At the DFT (PBEsol) level, the Zr₃TiVN₅(010) surface (Imm2) (6.7 Å thin film) (remark: not the ground state) shows a mean density of states in a window of roughly ±0.2 eV centred on EF of 0.546 states/eV per atom and a highest spin magnetic moment among all atomic sites of 0.000 Bohr magnetons.
At the r²SCAN+SOC level, a neutral N vacancy (VN) (site 2 of 5) in InAl₅N₅P (Cm) (relative to the pure elements, supercell of 36 atoms) shows a formation energy of 5.03 eV.